First-principles data

When the (11-20) surface of PtCoO2 (R-3m) (4.2 Å film) is calculated with DFT (PBEsol), the DOS within ~0.2 eV of E_F is 0.854 states/eV per atom.
We ran DFT (PBEsol) on InAlS₃ (Cm) and found that its density ρ is 3.826 g/cm3, its average nearest-neighbor distance is 2.378 Å, its lattice constant a is 15.56 Å, its cell length b is 3.734 Å, its unit-cell parameter c is 7.281 Å and its lattice angle β of the conventional cell is 102.5 °.
We ran PBE+D3(BJ) on a sheet of BiSbSe₃ (R3m) (2 layers) and found that its average nearest-neighbor distance is 2.860 Å, its vertical height h between the lowest and highest atoms is 16.43 Å and its mean layer spacing is 9.476 Å.
We ran DFT-LDA on F substituting for O (next to 1 Fe and 2 Sb) in FeSbO4 (Cmmm) (1 in 16) (remark: doubtful) and found that its total spin moment m_s of the cell is 0.035 Bohr magnetons and its maximum local spin moment is 3.653 Bohr magnetons.
We ran DFT-LDA on antifluorite Na₂Se (1 1 0) (4.8 Å film) and found that its conduction band minimum below the vacuum level is 2.58 eV.
We ran DFT (PBEsol) on CrCoCu (1 1 0) (Imm2) (10.1 Å film) (remark: doubtful) and found that its specific surface energy is 2.49 J m⁻².
We ran PBEsol+D3(BJ) on neutral antisite selenium on the tellurium sublattice (site 3 of 3) in a sheet of BiSb₃Se₃Te₃ (20-atom cell) and found that its calculated largest energy gap near the Fermi level is 0.593 eV and its calculated electronic gap between occupied and empty levels is 0.593 eV.
We ran HSE06 hybrid DFT on neutral antisite sulfur on the tungsten sublattice in a sheet of WS₂ (36-atom cell) and found that its ionization energy is 5.63 eV.
We ran DFT (PBEsol) on fluorine replacing oxygen (site 2 of 6) in MgCdZn₆O₈ (Cm) (1 in 16) and found that its lattice constant a is 10.61 Å, its cell length b is 6.594 Å, its unit-cell parameter c is 7.791 Å, its avg. dopant–NN distance (4 neighbors) is 2.219 Å and its ΔV_atom/V_atom is 2.058 %.
When TaNb2WO8 (P-1) is calculated with r2SCAN meta-GGA, the enthalpy of formation is -2.56 eV atom⁻¹.
When WMoGe2Si2 (Amm2) is calculated with DFT (PBEsol) (remark: doubtful: it includes the strain energy of another functional's geometry), the enthalpy of formation is -0.30 eV atom⁻¹.
We ran DFT (PBE) on Sb substituting for Se in Li4PbSe2I2 (P4/mmm) (25% Sb) and found that its total spin moment m_s of the cell is 1 Bohr magnetons and its maximum local spin moment is 0.471 Bohr magnetons.
When the (001) surface of KNa2SbS4 (I-42m) (3.9 Å film) is calculated with DFT (PBE) (remark: doubtful: it includes the strain energy of another functional's geometry), the specific surface energy is 0.20 J m⁻².
When IrPtGe₂ (1 0 0) (Pmn2₁) (7.3 Å film) is calculated with SCAN, the DOS within ~0.4 eV of E_F is 0.470 states/eV per atom.
We ran DFT-LDA on a sheet of CdH₂O₂ and found that its ionization energy is 4.59 eV.
When TiTaC₂ (1 1 0) (P4/mmm) (13.3 Å film) is calculated with DFT-LDA (remark: doubtful: it includes the strain energy of another functional's geometry), the specific surface energy is 2.00 J m⁻².